formula  symmetry  system  method  remark  result
alpha-Al2O3  R-3c  Ga on Al's site next to interstitial H, in its lowest form at each charge  HSE06  not checked against measurements  relaxation volume for q = -1, EF at the VBM 7.9 Å3; relaxation volume (charge state -1, electron reservoir at the CBM) -0.3 Å3; change in formation energy per unit tensile biaxial strain in the (001) plane for charge state -1 with the Fermi level at the valence band maximum -431 meV/%; linear coefficient of E_f(ε) for uniaxial stress in the [100] direction, ε > 0 in tension, charge state -1, εF at the VBM -151 meV/%
rutile stannic oxide  P42/mnm, No. 136  zirconium interstitial, in the lowest form on its migration path  HSE06  not checked against measurements  relaxation volume for q = +4, EF at the VBM 17.6 Å3; relaxation volume (charge state +4, electron reservoir at the CBM) 52.9 Å3
Ta2N (ditantalum nitride)  P-31m, No. 162  carbon interstitial, another low site, C takes a site of N and pushes that atom out, C next to 6 Ta, host N displaced off the lattice sites, 0.04 Å from the nearest ideal N site  r2SCAN  rough, from a coarse k-mesh  relaxation volume 4.3 Å3
zinc blende ZnTe  -  aluminum–phosphorus defect pair (Al_Zn–P_Te), in its lowest form at each charge  DD-r2SCAN  not checked against measurements  V_rel (q = 0) -18.1 Å3; dE_f/dε for biaxial strain in the (001) plane, tension positive, q = 0 52 meV/%; lowest slope of formation energy vs. tensile strain among defect orientations, uniaxial stress along [110], charge 0 24 meV/%; strain derivative of the defect formation energy for uniaxial stress along [110] (tensile strain positive), charge state 0, maximum over defect orientations 28 meV/%
α-quartz silicon dioxide  P3221, No. 154  germanium–nitrogen defect pair (Ge_Si–N_O), in its lowest form at each charge  r2SCAN  not checked against measurements  V_rel (q = 0) 5.6 Å3
4H-silicon carbide  -  phosphorus–scandium defect pair (P_C–Sc_Si), in its lowest form at each charge  DD-r2SCAN  not checked against measurements  relaxation volume for q = +1, EF at the VBM 19.7 Å3; relaxation volume (charge state +1, electron reservoir at the CBM) 20.2 Å3; change in formation energy per unit tensile biaxial strain in the (001) plane for charge state +1 with the Fermi level at the valence band maximum -683 meV/%; minimum ∂E_form/∂ε over orientations, uniaxial tension along [100] with lateral relaxation, charge state +1, Fermi level at Ev -274 meV/%; max. dE_f/dε over orientations (uniaxial stress ∥ [100], tensile ε > 0, q = +1, EF = E_VBM) -269 meV/%
cubic indium(III) phosphide  F-43m, No. 216  tantalum on the indium site, in its lowest form at each charge  r2SCAN  -  relaxation volume for q = +2, EF at the VBM 0.6 Å3; relaxation volume (charge state +2, electron reservoir at the CBM) 28.0 Å3; change in formation energy per unit tensile biaxial strain in the (001) plane for charge state +2 with the Fermi level at the valence band maximum -2 meV/%; linear coefficient of E_f(ε) for uniaxial stress in the [110] direction, ε > 0 in tension, charge state +2, εF at the VBM -1 meV/%
wurtzite gallium(III) nitride  P63mc, No. 186  iron–lithium defect pair (Fe_Ga–Li_Ga), in its lowest form at each charge  HSE06  the spin is unsure; not checked against measurements  V_rel (q = 0) 2.7 Å3; dE_f/dε for biaxial strain in the (001) plane, tension positive, q = 0 -70 meV/%; lowest slope of formation energy vs. tensile strain among defect orientations, uniaxial stress along [100], charge 0 -34 meV/%; strain derivative of the defect formation energy for uniaxial stress along [100] (tensile strain positive), charge state 0, maximum over defect orientations -18 meV/%
ordered Hf0.5Zr0.5O2  Pc, No. 7  lanthanum–vacancy defect pair (La_Hf–Va_O), an ordered alloy, in its lowest form at each charge  DD-r2SCAN  not checked against measurements  relaxation volume for q = +1, EF at the VBM 8.7 Å3; relaxation volume (charge state +1, electron reservoir at the CBM) 10.9 Å3; change in formation energy per unit tensile biaxial strain in the (001) plane for charge state +1 with the Fermi level at the valence band maximum -131 meV/%; linear coefficient of E_f(ε) for uniaxial stress in the [100] direction, ε > 0 in tension, charge state +1, εF at the VBM -86 meV/%
MgO  Fm-3m  Al on Mg's site next to Li on Mg's site, in its lowest form at each charge  DD-r2SCAN  not checked against measurements  V_rel (q = 0) -4.7 Å3; lowest (most negative or least positive) strain derivative of the formation energy among defect orientations, (001) biaxial tension, q = 0 72 meV/%; maximum dE_f/dε over defect orientations for biaxial tensile strain in the (001) plane, charge state 0 81 meV/%; lowest slope of formation energy vs. tensile strain among defect orientations, uniaxial stress along [110], charge 0 32 meV/%; strain derivative of the defect formation energy for uniaxial stress along [110] (tensile strain positive), charge state 0, maximum over defect orientations 44 meV/%
Si2N2O (disilicon dinitride oxide)  Cmc21, No. 36  nitrogen–oxygen defect pair (N_O–O_N), in its lowest form at each charge  r2SCAN  not checked against measurements  relaxation volume for q = +1, EF at the VBM -1.8 Å3; relaxation volume (charge state +1, electron reservoir at the CBM) 8.8 Å3
monoclinic hafnium dioxide  P21/c, No. 14  lanthanum–niobium defect pair (La_Hf–Nb_Hf), in its lowest form at each charge  DD-r2SCAN  not checked against measurements  relaxation volume for q = +1, EF at the VBM 9.7 Å3; relaxation volume (charge state +1, electron reservoir at the CBM) 11.0 Å3
diamond-cubic Ge  Fd-3m  Fe on Ge's site, in its lowest form at each charge  r2SCAN  -  relaxation volume for q = -2, EF at the VBM 1.6 Å3; relaxation volume (charge state -2, electron reservoir at the CBM) -13.3 Å3; minimum dE_f/dε over defect orientations for biaxial tensile strain in the (001) plane, q = -2, EF at the VBM -19 meV/%; largest (most positive) strain derivative of the formation energy among defect orientations, (001) biaxial tension, charge state -2, Fermi level at the valence band maximum 10 meV/%; minimum ∂E_form/∂ε over orientations, uniaxial tension along [110] with lateral relaxation, charge state -2, Fermi level at Ev -9 meV/%; max. dE_f/dε over orientations (uniaxial stress ∥ [110], tensile ε > 0, q = -2, EF = E_VBM) 5 meV/%
hafnon (hafnium orthosilicate)  -  silicon–hydrogen defect pair (Si_Hf–H_i), in its lowest form at each charge  r2SCAN  not checked against measurements  relaxation volume for q = -1, EF at the VBM 9.0 Å3; relaxation volume (charge state -1, electron reservoir at the CBM) 5.0 Å3; change in formation energy per unit tensile biaxial strain in the (001) plane for charge state -1 with the Fermi level at the valence band maximum -188 meV/%; minimum ∂E_form/∂ε over orientations, uniaxial tension along [100] with lateral relaxation, charge state -1, Fermi level at Ev -116 meV/%; max. dE_f/dε over orientations (uniaxial stress ∥ [100], tensile ε > 0, q = -1, EF = E_VBM) -62 meV/%
monoclinic ZrO2  P21/c  Y on Zr's site next to a vacancy of O, in its lowest form at each charge  DD-r2SCAN  not checked against measurements  relaxation volume for q = -1, EF at the VBM 5.7 Å3; relaxation volume (charge state -1, electron reservoir at the CBM) 5.4 Å3; change in formation energy per unit tensile biaxial strain in the (001) plane for charge state -1 with the Fermi level at the valence band maximum -87 meV/%; linear coefficient of E_f(ε) for uniaxial stress in the [100] direction, ε > 0 in tension, charge state -1, εF at the VBM -63 meV/%
c-boron arsenide  -  hafnium interstitial, in the lowest form on its migration path  PBEsol  not checked against measurements  V_rel (q = 0) 25.9 Å3
silicon-I  -  arsenic–platinum defect pair (As_Si–Pt_Si), in its lowest form at each charge  HSE06  -  V_rel (q = 0) 0.4 Å3; lowest (most negative or least positive) strain derivative of the formation energy among defect orientations, (001) biaxial tension, q = 0 -59 meV/%; maximum dE_f/dε over defect orientations for biaxial tensile strain in the (001) plane, charge state 0 25 meV/%; lowest slope of formation energy vs. tensile strain among defect orientations, uniaxial stress along [110], charge 0 -53 meV/%; strain derivative of the defect formation energy for uniaxial stress along [110] (tensile strain positive), charge state 0, maximum over defect orientations 71 meV/%
beta-Si3N4  P63/m  Ge on Si's site next to P on Si's site, in its lowest form at each charge  HSE06  not checked against measurements  relaxation volume for q = -1, EF at the VBM 6.0 Å3; relaxation volume (charge state -1, electron reservoir at the CBM) 3.7 Å3; change in formation energy per unit tensile biaxial strain in the (001) plane for charge state -1 with the Fermi level at the valence band maximum -262 meV/%; minimum ∂E_form/∂ε over orientations, uniaxial tension along [100] with lateral relaxation, charge state -1, Fermi level at Ev -104 meV/%; max. dE_f/dε over orientations (uniaxial stress ∥ [100], tensile ε > 0, q = -1, EF = E_VBM) -30 meV/%
hexagonal La2O3  P-3m1  Hf on La's site next to Zr on La's site, in its lowest form at each charge  DD-r2SCAN  not checked against measurements  relaxation volume for q = -1, EF at the VBM -9.0 Å3; relaxation volume (charge state -1, electron reservoir at the CBM) -9.5 Å3
Mo3Si (trimolybdenum silicide)  Pm-3n, No. 223  B bound to the Mo vacancy, B next to 2 Si and 6 Mo  r2SCAN  rough, from a coarse k-mesh  relaxation volume -4.9 Å3
rhombohedral lanthanum aluminum oxide  R-3c, No. 167  scandium on the aluminum site, in its lowest form at each charge  HSE06  rough, as the host's stress is far from linear; not checked against measurements  V_rel (q = 0) 12.6 Å3; dE_f/dε for biaxial strain in the (001) plane, tension positive, q = 0 -265 meV/%; strain coefficient of the formation energy for uniaxial stress along [100], tension positive, charge state q = 0 -58 meV/%
Ti2N  P42/mnm  interstitial S, most stable site, S takes a site of N and pushes that atom out, S next to 6 Ti, host N displaced off the lattice sites  r2SCAN  rough, from a coarse k-mesh  relaxation volume 14.8 Å3
LiAl3  Pm-3m, No. 221  Cl at a vacancy of Al near Al on Li's site  r2SCAN  -  point-defect relaxation volume from a 216-site supercell calculation 13.0 Å3; shortest defect–Li distance 2.33 Å; Bader charge of the Cl defect atom -1.06 e
cubic zinc(II) selenide  -  scandium on the zinc site, in its lowest form at each charge  r2SCAN  not checked against measurements  relaxation volume for q = +1, EF at the VBM 14.8 Å3; relaxation volume (charge state +1, electron reservoir at the CBM) 25.3 Å3; change in formation energy per unit tensile biaxial strain in the (001) plane for charge state +1 with the Fermi level at the valence band maximum -50 meV/%; linear coefficient of E_f(ε) for uniaxial stress in the [110] direction, ε > 0 in tension, charge state +1, εF at the VBM -25 meV/%